First-principles data

- AgLiAl2O4 (P-6m2, hexagonal): PBEsol mean atomic volume 10 Å^3/atom
- Co2Sc4Li (R-3m, rhombohedral): HSE06 (remark: doubtful: it relaxed to a cell whose proportions differ from the given one's by over 8%) mean atomic volume 18 Å^3/atom